Computed values

Within PET-OMat-S+D3(BJ) (machine-learned potential), a free-standing 2D crystal of InGaS₂ (two layers, parallel, S over a deeper S) is found to have a bilayer E_bind per unit area of 0.284 J m⁻².

A free-standing 2D crystal of PtSe₂ (two layers, turned 180°, Se over a deeper Se) was studied in LDA, where its bilayer E_bind per unit area equals 0.268 J m⁻².

A free-standing 2D crystal of Bi₂S₃ (two layers, parallel, S over Bi) was studied in r2SCAN+D3(BJ), where its bilayer E_bind per unit area equals 0.281 J m⁻².

A free-standing 2D crystal of InGaTe₂ (two layers, turned 180°, Te over In) was studied in LDA, where its bilayer E_bind per unit area equals 0.163 J m⁻².

Within r2SCAN+D3(BJ), a free-standing 2D crystal of SnS₂ (two layers, parallel, S over a deeper S) is found to have a bilayer E_bind per unit area of 0.267 J m⁻².

Within PET-MAD-S 1.6+D3(BJ) (machine-learned potential), a free-standing 2D crystal of GaS (two layers, turned 180°, S over S) is found to have a bilayer E_bind per unit area of 0.171 J m⁻².